Computed values

vdW-DF-C09 gives a 2D slab of In2SbI (remark: doubtful) an IP of 3.48 eV.
PBE gives cubic Lu3ScAg4 (space group Im-3m) (at the lattice parameters of ScCd3Ag4) a mean NN distance of 2.945 angstrom and an average distance from the Lu site to its 8 nearest neighbors of 2.945 angstrom.
PET-OMAD-S (machine-learned potential) gives tetragonal Y2ScAlN4 (space group P4mm) an enthalpy of formation of -1.62 eV/atom.
PBE gives tetragonal ordered Pt3Sb0.5P0.5 (space group I4mm) a DOS within ~0.2 eV of EF of 0.408 states/eV per atom.
PBE gives rock-salt AgCl (space group Fm-3m) (initial structure: P21/m) an energy relative to the rock-salt phase of -0.01 meV/atom.
r²SCAN gives trigonal ordered Hg0.5Zn0.5Se (space group P3m1) (remark: without LO-TO splitting) a highest-frequency Γ mode without LO–TO splitting of 208 cm^-1.
PBEsol gives monoclinic YInN2 (space group C2/m) an average distance from the Y site to its 6 nearest neighbors of 2.387 angstrom.
PET-OMAD-S (machine-learned potential) gives TaWVP3 (space group Cm) an enthalpy of formation of -0.82 eV/atom.